Simulation summary

| Compound | Symmetry | Case | Method | Result | experiment |
|---|---|---|---|---|---|
| cubic TiCuIrAl | F-43m | - | LDA | density of electronic states g(E) within roughly 0.2 eV on either side of the Fermi level 0.826 states/eV per atom; average Fermi velocity 2.745 10⁵ m/s | - |
| WC-type niobium nitride | - | - | PBEsol | density of electronic states g(E) within roughly 0.2 eV on either side of the Fermi level 0.125 states/eV per atom; VRH shear modulus G 228.7 GPa; Hill-averaged Young's modulus 560.0 GPa; single-crystal elastic constant C11 604.9 GPa; single-crystal elastic constant C12 221.6 GPa; single-crystal elastic constant C13 148.6 GPa | NbN (phase not stated): shear modulus 156 GPa (isotropic average); NbN (ε, hexagonal, P63/mmc): Young's modulus 480 GPa |
| tetragonal W2Si3 | I4/mmm | in the W2Al3 lattice | r2SCAN | density of electronic states g(E) within roughly 0.2 eV on either side of the Fermi level 0.608 states/eV per atom; polarization-averaged intraband plasma energy 4.979 eV; intraband plasma energy for polarisation parallel to the basal plane 4.751 eV; c-axis Drude plasma frequency 5.407 eV; directionally averaged resistivity–mean free path product 10.13 10⁻¹⁶ Ω m²; ab-plane ρ × λ 10.48 10⁻¹⁶ Ω m² | - |
| cubic Ru2GeSi | Fm-3m | - | LDA | density of electronic states g(E) within roughly 0.2 eV on either side of the Fermi level 0.156 states/eV per atom; average Fermi velocity 8.992 10⁵ m/s | - |
| C15 SrIr2 | - | - | LDA | density of electronic states g(E) within roughly 0.2 eV on either side of the Fermi level 1.034 states/eV per atom | - |
| LuIn3 | Pm-3m | - | PBEsol | density of electronic states g(E) within roughly 0.2 eV on either side of the Fermi level 0.431 states/eV per atom; VRH shear modulus G 28.71 GPa; Hill-averaged Young's modulus 74.86 GPa; single-crystal elastic constant C11 98.86 GPa; single-crystal elastic constant C12 45.78 GPa; single-crystal elastic constant C44 30.27 GPa | - |
| rock-salt NbC | Fm-3m | at 7.5 GPa | r2SCAN | density of electronic states g(E) within roughly 0.2 eV on either side of the Fermi level 0.337 states/eV per atom; average Fermi velocity 8.758 10⁵ m/s | - |
| orthorhombic gallium | Cmce | +1% [100] uniaxial strain | PBE | density of electronic states g(E) within roughly 0.2 eV on either side of the Fermi level 0.225 states/eV per atom; average Fermi velocity 7.855 10⁵ m/s; uniaxial tensile stress (negative in compression) 0.766 GPa | - |
| LuC2 | I4/mmm | on the lattice of YC2 | PBEsol | density of electronic states g(E) within roughly 0.2 eV on either side of the Fermi level 0.250 states/eV per atom; average Fermi velocity 9.612 10⁵ m/s; polarization-averaged intraband plasma energy 7.066 eV; intraband plasma energy for polarisation parallel to the basal plane 6.633 eV; c-axis Drude plasma frequency 7.861 eV; directionally averaged resistivity–mean free path product 10.14 10⁻¹⁶ Ω m² | - |
| SrPt2 | Fd-3m | - | PBE | density of electronic states g(E) within roughly 0.2 eV on either side of the Fermi level 0.672 states/eV per atom | - |
| hcp Cd | P63/mmc | at 1 GPa | r2SCAN | density of electronic states g(E) within roughly 0.2 eV on either side of the Fermi level 0.201 states/eV per atom; average Fermi velocity 15.11 10⁵ m/s | - |
| trigonal TaRuCN | P3m1 | - | PBEsol | density of electronic states g(E) within roughly 0.2 eV on either side of the Fermi level 0.614 states/eV per atom; average Fermi velocity 3.104 10⁵ m/s; VRH shear modulus G 113.7 GPa; Hill-averaged Young's modulus 298.6 GPa; single-crystal elastic constant C11 418.0 GPa; single-crystal elastic constant C12 151.5 GPa | - |
| hexagonal ScAuAl | P6_3mc | - | LAK | density of electronic states g(E) within roughly 0.2 eV on either side of the Fermi level 0.450 states/eV per atom | - |
| Nb2AlC MAX phase | - | external pressure of 4 GPa | WC | density of electronic states g(E) within roughly 0.2 eV on either side of the Fermi level 0.382 states/eV per atom | - |
| trigonal Hf2TiC2N | P3m1 | - | PBEsol | density of electronic states g(E) within roughly 0.2 eV on either side of the Fermi level 0.212 states/eV per atom; VRH shear modulus G 195.6 GPa; Hill-averaged Young's modulus 468.9 GPa; single-crystal elastic constant C11 515.5 GPa; single-crystal elastic constant C12 129.8 GPa; single-crystal elastic constant C13 133.4 GPa | - |
| B19 MoPt | - | - | PBE | density of electronic states g(E) within roughly 0.2 eV on either side of the Fermi level 0.776 states/eV per atom; average Fermi velocity 3.572 10⁵ m/s | - |
| hexagonal tungsten | P6/mmm | - | AM05 | density of electronic states g(E) within roughly 0.2 eV on either side of the Fermi level 1.278 states/eV per atom; average Fermi velocity 3.771 10⁵ m/s | - |
| NaCl-type yttrium arsenide | - | (001) in-plane biaxial strain of -4.5% | PBE | density of electronic states g(E) within roughly 0.2 eV on either side of the Fermi level 0.119 states/eV per atom; polarization-averaged intraband plasma energy 2.865 eV; c-axis Drude plasma frequency 2.734 eV; directionally averaged resistivity–mean free path product 46.63 10⁻¹⁶ Ω m²; ab-plane ρ × λ 44.37 10⁻¹⁶ Ω m²; c-axis resistivity scaling figure of merit (ρ_0λ) 51.92 10⁻¹⁶ Ω m² | - |
| L12 Pt3Sn | Pm-3m | +1% biaxial strain in the (001) plane | PBE | density of electronic states g(E) within roughly 0.2 eV on either side of the Fermi level 0.290 states/eV per atom; average Fermi velocity 3.172 10⁵ m/s | - |
| Nb | Im-3m | at 2 GPa | LDA (VWN) | density of electronic states g(E) within roughly 0.2 eV on either side of the Fermi level 1.518 states/eV per atom; average Fermi velocity 5.657 10⁵ m/s | - |
| FeSi-type PtGa | - | - | PBE | density of electronic states g(E) within roughly 0.2 eV on either side of the Fermi level 0.207 states/eV per atom | - |
| half-Heusler MgNiBi | F-43m | - | LDA | density of electronic states g(E) within roughly 0.2 eV on either side of the Fermi level 0.462 states/eV per atom; average Fermi velocity 7.033 10⁵ m/s | - |
| tetragonal Ti3HfCN3 | P4mm | - | LDA | density of electronic states g(E) within roughly 0.2 eV on either side of the Fermi level 0.353 states/eV per atom | - |
| B1 indium antimonide | - | - | PBE | density of electronic states g(E) within roughly 0.2 eV on either side of the Fermi level 0.659 states/eV per atom; average Fermi velocity 9.732 10⁵ m/s; total energy per atom referenced to the zinc-blende (B3) structure 153.9 meV atom⁻¹ | - |